Task: estimate the PBEsol ΔSCF on r²SCAN+rVV10 geometries result for a surface Ta atom (bonded to 5 N, and to O of the adsorbate; 0.6 Å below the adsorbate-free surface's top heavy atom) beside intact adsorbed H2O2 on bare cubic TaN(100), distorted (coverage 0.65 per nm²) (remark: its lab check passed, but had no case like this; the thin slab distorts; the surface is metastable, as it has a lower form; the slab is probably too thin, so it may be 0.4 eV off; its calibration, in a metal, may not carry over; at best metastable, as a reacted form is lower).
Answer: tantalum 4f7/2 electron binding energy below the Fermi level after calibration against a single experimental peak 23.71 eV

Q: What does RPBE ΔSCF on r²SCAN+rVV10 geometries give for a surface Ta atom (bonded to 10 Ta; level with the surface's top heavy atom; one of 16 alike) of clean Ta(110) surface?
A: The tantalum 4f7/2 electron binding energy below the Fermi level after calibration against a single experimental peak is 21.89 eV and the XPS chemical shift of Ta 4f7/2 from the substrate component is 0.33 eV.

Q: What does HSE06 ΔSCF on r²SCAN+rVV10 geometries give for a Ta atom (bonded to 5 Cl, and to O of the surface) of intact adsorbed TaCl5 on OH-terminated amorphous InGaZnO4 (6.9 OH nm⁻²) (at a coverage of 0.86/nm²) (remark: its lab check passed, but had no case like this; one small patch, and a learned potential made the glass; the surface is metastable, as it has a lower form; its calibration, in a metal, may not carry over; at best metastable, as a reacted form is lower; a bond of the surface opens; less sure, as electrons probably drifted into a level that the hole pulls down; less sure for a transition metal in a compound)?
A: The Ta 4f7/2 XPS binding energy referred to the vacuum level of the surface before adsorption and calibrated to a single measured peak is 31.44 eV.

Task: estimate the r²SCAN ΔSCF on r²SCAN+rVV10 geometries result for a surface Ta atom (bonded to 6 C; 2.3 Å below the surface's top heavy atom; one of 13 alike) of clean TaC(100) surface (remark: its lab check passed, but had no case like this; its calibration, in a metal, may not carry over).
Answer: tantalum 4f7/2 electron binding energy below the Fermi level after calibration against a single experimental peak 23.48 eV

Q: What does PBEsol ΔSCF on r²SCAN+rVV10 geometries give for a Ta atom (in C10H31N5Ta; bonded to 5 N, and to O of the surface) of reacted Ta(NMe2)5 (turned into C10H31N5Ta (with H from the slab, on O)) on amorphous SiO2 with 4.1 OH per nm² (coverage 0.69 per nm²) (remark: its lab check passed, but had no case like this; one small patch, and a learned potential made the glass; the surface is metastable, as it has a lower form; its calibration, in a metal, may not carry over; other products may be lower; less sure for a transition metal in a compound)?
A: The Ta 4f7/2 XPS binding energy referred to the vacuum level of the surface before adsorption and calibrated to a single measured peak is 29.42 eV.

Q: What does PBEsol ΔSCF on r²SCAN+rVV10 geometries give for a Ta atom (bonded to H and 5 Cl) of intact adsorbed TaCl5 on H-terminated Si(100)-(2×1) (one H per dimer atom) (at a coverage of 0.85/nm²) (remark: its lab check passed, but had no case like this; its calibration, in a metal, may not carry over; less sure, as electrons probably drifted into a level that the hole pulls down; less sure for a transition metal in a compound)?
A: The Ta 4f7/2 XPS binding energy referred to the vacuum level of the surface before adsorption and calibrated to a single measured peak is 30.97 eV.

Q: What does PBEsol ΔSCF on r²SCAN+rVV10 geometries give for a Ta atom (in C8H24N4Ta; bonded to 4 N, and to 3 Ru of the surface) of the adsorbed product of the step Ta(NMe2)5 → Ta(NMe2)4* + NMe2* on clean Ru(0001) surface (at a coverage of 0.99/nm²) (remark: its lab check passed, but had no case like this; its calibration, in a metal, may not carry over; the product may have lower forms; less sure for a transition metal in a compound)?
A: The tantalum 4f7/2 electron binding energy below the Fermi level after calibration against a single experimental peak is 23.66 eV.

Task: estimate the RPBE ΔSCF on r²SCAN+rVV10 geometries result for a Ta atom (in C8H24N4Ta; bonded to 4 N, and to 2 Si of the surface) of reacted Ta(NMe2)5 (split into C8H24N4Ta (on Si and Ti) and C2H6N (on Ti)) on bare C54-TiSi2(001) (coverage 0.64 per nm²) (remark: its lab check passed, but had no case like this; the thin slab distorts; the surface is metastable, as it has a lower form; its calibration, in a metal, may not carry over; other products may be lower; less sure for a transition metal in a compound).
Answer: tantalum 4f7/2 electron binding energy below the Fermi level after calibration against a single experimental peak 23.45 eV

Task: estimate the PBEsol ΔSCF on r²SCAN+rVV10 geometries result for a Ta atom (in Cl4Ta; bonded to 4 Cl, and to 2 O of the surface) of the adsorbed product of the step O-H* + TaCl5 → O-TaCl4* + HCl on hydroxylated m-HfO2(-111) slab with 2.3 singly coordinated and 2.3 bridge-bonded OH groups per nm² of surface (at a coverage of 0.76/nm²) (remark: its lab check passed, but had no case like this; its calibration, in a metal, may not carry over; the product may have lower forms; less sure for a transition metal in a compound).
Answer: Ta 4f7/2 XPS binding energy referred to the vacuum level of the surface before adsorption and calibrated to a single measured peak 30.95 eV

Q: What does r²SCAN ΔSCF on r²SCAN+rVV10 geometries give for a Ta atom (bonded to 5 N, and to N of the surface) of intact adsorbed Ta(NMe2)5 on clean TiN(100) surface (at a coverage of 0.86/nm²) (remark: its lab check passed, but had no case like this; its calibration, in a metal, may not carry over; less sure for a transition metal in a compound)?
A: The tantalum 4f7/2 electron binding energy below the Fermi level after calibration against a single experimental peak is 24.44 eV.

Q: What does r²SCAN ΔSCF on r²SCAN+rVV10 geometries give for a Ta atom (bonded to 5 Cl, and to 2 Ni and Si of the surface) of intact adsorbed TaCl5 on clean (010)-oriented NiSi surface (Pnma convention, b shorter than a and c) (at a coverage of 0.89/nm²) (remark: its lab check passed, but had no case like this; the thin slab distorts; the surface is metastable, as it has a lower form; its calibration, in a metal, may not carry over; at best metastable, as a reacted form is lower; less sure for a transition metal in a compound)?
A: The tantalum 4f7/2 electron binding energy below the Fermi level after calibration against a single experimental peak is 25.00 eV.

Q: What does r²SCAN ΔSCF on r²SCAN+rVV10 geometries give for a Ta atom (bonded to 5 Cl) of gaseous tantalum pentachloride (TaCl5) (isolated molecule) (remark: its lab check passed, but lacked some of these elements; its calibration, in a metal, may not carry over; less sure for a transition metal in a compound)?
A: The E_B(Ta 4f7/2) (E_vac = 0, calibrated to one experimental line) is 33.85 eV.

Q: What does r²SCAN ΔSCF on r²SCAN+rVV10 geometries give for a Ta atom (in C8H24N4Ta; bonded to 4 N, and to Mo of the surface) of the adsorbed product of the step Ta(NMe2)5 → Ta(NMe2)4* + NMe2* on clean Mo(110) surface (at a coverage of 0.89/nm²) (remark: its lab check passed, but had no case like this; its calibration, in a metal, may not carry over; the product may have lower forms; less sure for a transition metal in a compound)?
A: The tantalum 4f7/2 electron binding energy below the Fermi level after calibration against a single experimental peak is 23.90 eV.

Task: estimate the PBEsol ΔSCF on r²SCAN+rVV10 geometries result for OH-terminated amorphous Ta2O5 (4.7 OH nm⁻²) (remark: its lab check passed, but had no case like this; one small patch, and a learned potential made the glass; the surface is metastable, as it has a lower form; its calibration, in a metal, may not carry over).
Answer: Ta 4f7/2 core-level binding energy of an interior atom about 6 Å below the surface (relative to vacuum, calibrated against one experimental peak) 30.48 eV

Task: estimate the PBEsol ΔSCF on r²SCAN+rVV10 geometries result for a Ta atom (bonded to 5 F, and to Cu of the surface) of intact adsorbed TaF5 on clean Cu(111) surface (at a coverage of 1.14/nm²) (remark: its lab check passed, but had no case like this; its calibration, in a metal, may not carry over; less sure for a transition metal in a compound).
Answer: tantalum 4f7/2 electron binding energy below the Fermi level after calibration against a single experimental peak 26.33 eV

Task: estimate the r²SCAN ΔSCF on r²SCAN+rVV10 geometries result for a Ta atom (in C8H24N4Ta; bonded to 4 N, and to 2 Ru and 2 Al of the surface) of reacted Ta(NMe2)5 (split into C8H24N4Ta (on Al and Ru), C2H5N (on Al and Ru) and H (on Ru)) on clean RuAl(110) surface (at a coverage of 1.00/nm²) (remark: its lab check passed, but had no case like this; its calibration, in a metal, may not carry over; other products may be lower; less sure for a transition metal in a compound).
Answer: tantalum 4f7/2 electron binding energy below the Fermi level after calibration against a single experimental peak 23.96 eV